Task: estimate the r2SCAN+rVV10 result for Mg/Ge co-doped zinc-blende GaN (12.5% Mg and 12.5% Ge, as fractions of cation sites) (cell and ions relaxed to zero stress, single Ga₃₆Mg₆Ge₆N₄₈ SQS cell) (remark: not checked against measurements).
Answer: lattice constant a 4.504 Å

Task: estimate the DFT-PBEsol result for the band of the Hf-O stretch of OH bonded to Hf and Zr (one mode per cell) at the reacting site after the step Zr-O-H* + HfCl4 → Zr-O-HfCl3* + HCl (earlier: ZrCl4 binds at O-H and loses Cl as HCl, then H2O replaces the grafted group's Cl with OH, releasing HCl (three times)) on α-cristobalite SiO₂(101) with a single-silanol density of 4.9 nm⁻² (lateral cell size 1.6 nm²) (remark: such values missed their lab check in r2SCAN+rVV10; the product may have lower forms; less sure, as it couples to atoms that were held).
Answer: harmonic wavenumber 395 cm-1

Task: estimate the LAK on r2SCAN geometries result for an In atom (with a share of the trapped electrons; neighbours O at 2.14, 2.25, 2.26 and 2.27 Å; nearest metal In at 3.03 Å; 3.35 Å from the defect) at interstitial H (charge -1; as a hydroxyl; nearest metals Zn at 2.5 Å, In at 2.6 Å, In at 2.6 Å, In at 2.7 Å and In at 3.1 Å) in amorphous In-Zn-O with In:Zn = 5:1 (remark: such values missed their lab check, which had only other elements; a learned potential made the glass; it may ionize in a larger cell; metals trap two of the electrons, and in HSE06 such forms are almost never as stable as charge +1; includes a lasting rearrangement of the glass).
Answer: quadrupole coupling C_Q of ¹¹⁵In -166 MHz and field-gradient asymmetry η 0.37

Q: What does r2SCAN (VASP) give for La_Au at the (111) intrinsic stacking fault in gold (Fm3̄m) (remark: not checked against measurements)?
A: The segregation energy (on the site nearest the fault plane, negative if bound) is -0.124 eV.

Q: What does DFT-HSE06 give for Al on Zn's site next to Li on Zn's site in InGaZnO4 (P2/m) (Ga and Zn ordered in rows, charge +1, spin 1/2, about C1 symmetry, nucleus: Al with 5 O at 1.80 to 2.09 Å, part of the defect, 4.14 Å from the atom with the most spin) (remark: the isotropic part lacks core polarization)?
A: The isotropic ²⁷Al hyperfine coupling a is -0.56 MHz and the axial ²⁷Al hyperfine coupling b (A∥ = a + 2b) is 0.25 MHz.

Task: estimate the RPBE on rescaled r2SCAN geometries result for a suspended 0.97 nm diameter [101̄0]-oriented nanowire of niobium disilicide (P6₂22) (42 atoms per unit cell, composition Nb₁₄Si₂₈).
Answer: density of states at the Fermi level 0.439 states/(eV atom)

Task: estimate the harmonic transition-state theory on r2SCAN+rVV10//rev-vdW-DF2 result for the reaction AlH3(N(CH3)3)* → AlH2(N(CH3)3)* + H* on Al-terminated RuAl(100) precovered with 2.5 Me-amd per nm² (1.61 nm² cell, Me-amd: N,N'-dimethylacetamidinate) (remark: the same calculation in rev-vdW-DF2 missed its lab check on clean surfaces' barriers; may be too fast, as any rise to the separated fragments isn't counted).
Answer: log10 of the forward rate constant in s⁻¹ (200 °C) 4.1, log10 of the forward rate constant in s⁻¹ (300 °C) 5.6 and log10 of the forward rate constant in s⁻¹ (400 °C) 6.8

Q: What does a mean-field microkinetic model on rev-vdW-DF2 (worse than guessing on published processes) give for thermal ALD of RhSi on Si-terminated MnP-type RhSi(011) (axes b < a < c) from [RhCl(PF3)2]2, then SiHCl3, then H2 (doses: 10 Pa for 2 s then 100 Pa for 10 s then 100 Pa for 10 s, with 5 s purges) (remark: this model missed its lab check; growth from the precursor alone may be false; some by-products' volatility is assumed; saturation is unsure, as dense layers rebuild the surface; self-limited growth, with solid Rh2P favoured)?
A: The net Rh growth per cycle (300 °C) is 3.8 atoms/nm² and the net Si growth per cycle (300 °C) is 2.8 atoms/nm².

Q: What does B3LYP-D4/C-PCM give for the fifth transition state in the aqueous cleavage of the Si-N bond of Si(SiH3)2(NH2)-NHSiH3 (a cluster model of silicon-rich nitride) by HF2⁻ (3 further explicit waters, etchant at 1 mol/L, associative path; at this point: Si-N breaks)?
A: The Si-N distance (bond to the leaving group) is 2.421 Å and the magnitude of the imaginary frequency is 84 cm-1.

Task: estimate the RPBE//r2SCAN+rVV10 result for the ligand transfer F* + AlH(CH3)2 → H* + AlF(CH3)2, which hands H to a top Hf atom (originally bonded to 6 F) on a-HfF₄ (lateral cell area of 1.39 nm²) (remark: r2SCAN+rVV10 missed its lab check on barriers; a lower path may exist; one site of one small amorphous model; the barrier may be largely the molecule's release from another site).
Answer: activation barrier (from the adsorbed state) 1.17 eV, transition-state energy (relative to the separated reactants) 0.07 eV, reverse barrier (from the adsorbed products) 0.46 eV and overall barrier (largest rise from any state to a later one, desorption included) 1.46 eV

Q: What does DFT-r2SCAN give for a Ga atom (bonded to 4 O; 3.99 Å from the defect) at interstitial H (charge -1; as H on metal; nearest metals Ga at 1.5 Å, Zn at 2.1 Å, Ga at 2.7 Å, Zn at 2.9 Å and Ga at 3.1 Å) in amorphous Ga-Zn oxide (Ga:Zn = 1:1) (remark: not checked against measurements; a learned potential made the glass; usually not the lowest form at this charge; includes a lasting rearrangement of the glass; without the cell's charged background, about 0.2 eV higher per unit of positive charge; with the core hole its sign may differ)?
A: The initial-state Ga 1s binding-energy shift (relative to its element's mean in the defect-free film) is 0.18 eV and the initial-state Ga 1s binding-energy shift (relative to the same atom without the defect) is -0.21 eV.

Q: What does DD-PBE0 on HSE06 geometries give for P on Si's site next to interstitial F in 4H-SiC (P63mc) (4H polytype, charge +1, spin 1/2, on the quasi-cubic site of Si, about C1 symmetry, nucleus: C with 4 Si at 1.87 to 1.89 Å, 2.68 Å from the atom with the most spin) (remark: this charge is never the stable one)?
A: The isotropic ¹³C hyperfine coupling a is 36.6 MHz, the axial ¹³C hyperfine coupling b (A∥ = a + 2b) is 6.21 MHz and the net spin on the atom (in its Voronoi cell) is 0.061 electrons.

Q: What does DFT-r2SCAN give for a Zn atom (bonded to 4 O; 2.44 Å from the defect) at interstitial H (charge -1; as a hydroxyl; nearest metals Zn at 2.4 Å, Zn at 2.4 Å, In at 2.6 Å, Zn at 2.7 Å and In at 2.9 Å) in amorphous In-Zn oxide (In:Zn = 1:5) (remark: such values missed their lab check; a learned potential made the glass; it may ionize in a larger cell; metals trap two of the electrons, and in HSE06 such forms are almost never as stable as charge +1; the sign means little, as η is near 1)?
A: The quadrupole coupling C_Q of ⁶⁷Zn is -18.3 MHz and the field-gradient asymmetry η is 0.93.

Q: What does harmonic transition-state theory on r2SCAN+rVV10//rev-vdW-DF2 give for SiH₃Cl* → SiH₂Cl* + H* on a CoSi(100) slab (Co/Si-terminated) with a preadsorbed EtCp coverage of 1.9 nm⁻² (simulation cell of 1.56 nm² in the surface plane) (remark: the same calculation in rev-vdW-DF2 missed its lab check on clean surfaces' barriers; the slab's lower magnetic state isn't used)?
A: The log10 of the backward rate constant in s⁻¹ (300 °C, per site at unit coverages) is 7.3 and the log10 of the reaction probability per collision from the gas (300 °C, if the layer doesn't block it) is 0.0.

Task: estimate the r2SCAN+rVV10 result for the reaction Zn(C2H5)2(g) → ZnC2H5* + C2H5* (dissociative adsorption; ZnC2H5 goes to the P atom and C2H5 to the In atom) at two top atoms that face each other across a trough (bare In and bare P) on adsorbate-free InP(110) (periodic cell with a 1.47 nm² cross section).
Answer: zero-point correction to the activation barrier (from the adsorbed state) -0.03 eV, zero-point correction to the transition-state energy (relative to the separated reactants) -0.04 eV, zero-point correction to the adsorption energy before reaction -0.01 eV and zero-point correction to the reaction energy (from the separated reactants to the product) 0.01 eV

Q: What does r2SCAN-D4/SMD//B3LYP-D4 give for the aqueous Zn(OH)(H₂O)₂-SH + H₃PO₄ reaction (Zn–S cleavage, ZnS cluster model) (extra explicit waters: 3, etchant: 1 M, path: new group binds to the metal first) (remark: this method missed its lab check; the metal has fewer neighbors than in many solids, so may react far more easily than its film; the metal may hold too few waters; ωB97M-V's barriers on metals are below measured ones)?
A: The Gibbs energy barrier at 25 °C (largest rise from the reactants or any minimum reached first) is 53.5 kJ/mol and the log10 of the Eyring rate per bond in s⁻¹ (25 °C, 1 mol/L of etchant) is 3.4.

Task: estimate the r2SCAN+rVV10//rev-vdW-DF2 result for the reaction Mo(CH2CHCH2)Cp(CO)2* → Mo(cyclo[CCHCHCHCH])(CH2CHCH2)(CO)2* + H* on Mo(110) precovered with 11.4 O per nm² (simulation cell of 1.75 nm² in the surface plane) (remark: the same calculation in rev-vdW-DF2 missed its lab check on clean surfaces' barriers; the layer rearranges into a higher form than its reference, and a lower one may exist; the layer has a lower arrangement that the search missed).
Answer: activation barrier from the adsorbed reactant 2.03 eV

Task: estimate the RPBE at r2SCAN's lattice result for C on As's site next to interstitial H in CuAu-I ordered InGaAs2 (P-4m2) (In and Ga in alternate (001) planes (the real alloy is mostly random), charge 0, Cs symmetry, local vibrational mode: the 3rd highest of 6, a bend or wag of H across its bond to C) (remark: the structure may be metastable in r2SCAN).
Answer: harmonic wavenumber (64-site cell, one k-point) 742 cm-1

Task: estimate the DFT-r2SCAN result for a Ga atom (bonded to 4 O at 1.82 to 1.89 Å) in amorphous Ga-Zn-O with Ga:Zn = 5:1 (non-defective cell, melt-quench realization 3) (remark: such values missed their lab check; a learned potential made the glass).
Answer: quadrupole coupling C_Q of ⁷¹Ga -16.6 MHz and field-gradient asymmetry η 0.72

Task: estimate the DFT-r2SCAN result for ZnTe (space group F-43m) doped with Br to 1.1×10²¹ cm⁻³ (6.25% substitution of Te) (uncharged dopants in a regular array, lattice held at its r2SCAN+rVV10 size and shape before doping, -43m symmetry at the dopant) (remark: not checked against measurements).
Answer: mean nearest-neighbor distance of Br 2.706 Å, displacement of Br from the lattice site 0.00 Å and mean nearest-neighbor distance of the replaced atom in the undoped host 2.633 Å

Q: What does DFT-r2SCAN give for a Zn atom (bonded to 5 O; 3.38 Å from the defect) at interstitial H (charge -1; as a hydroxyl; nearest metals Zn at 2.4 Å, In at 2.4 Å, Zn at 2.4 Å, In at 2.5 Å and Zn at 2.9 Å) in amorphous In-Ga-Zn oxide (In:Ga:Zn = 5:1:6) (remark: such values missed their lab check; a learned potential made the glass; the structure isn't a minimum in HSE06; it may ionize in a larger cell; metals trap two of the electrons, and in HSE06 such forms are almost never as stable as charge +1; the sign means little, as η is near 1)?
A: The quadrupole coupling C_Q of ⁶⁷Zn is 23.2 MHz and the field-gradient asymmetry η is 1.

Task: estimate the rev-vdW-DF2//r2SCAN+rVV10 result for the reaction NH2(surface) + HCl(g) → Cl(surface) + NH3(g) on NH₂/NH-terminated β-Si₃N₄(101̄0) (4.5/4.5 per nm²) after swapping 4.5 NH₂ per nm² for Cl (lateral cell area of 1.32 nm²) (remark: not checked against measurements).
Answer: mean reaction energy (from zero up to this coverage) -0.19 eV and mean reaction energy (from 3.0 per nm² up to this coverage) -0.12 eV

Q: What does r2SCAN+rVV10 give for the band of the skeletal bend at N bonded to two C and two Ru (mixed with the antisymmetric Ru-N stretch of N bonded to two C and two Ru; the 2nd highest in wavenumber of 3 such; one mode per cell) at the reacting site after the step Ti(NMe2)4 → Ti(NMe2)3* + NMe2* on Ru(0001), with a quarter layer of O in hcp hollows (2×2) (lateral cell size 1.0 nm²) (remark: the product may have lower forms)?
A: The share of the named motion in the band is 28 %.

Q: What does G0W0@ωB97X-D3(BJ)//ωB97X-D3(BJ) give for gaseous NbO(OMe) (name: methoxooxoniobium) (remark: not checked against measurements)?
A: The binding energy of occupied level 1 (counted from the highest, with levels of like energy grouped) is 7.3 eV, the binding energy of occupied level 2 (counted from the highest, with levels of like energy grouped) is 7.5 eV, the binding energy of occupied level 3 (counted from the highest, with levels of like energy grouped) is 10.9 eV, the binding energy of occupied level 4 (counted from the highest, with levels of like energy grouped) is 11.3 eV, the binding energy of occupied level 5 (counted from the highest, with levels of like energy grouped) is 11.8 eV and the binding energy of occupied level 6 (counted from the highest, with levels of like energy grouped) is 12.0 eV.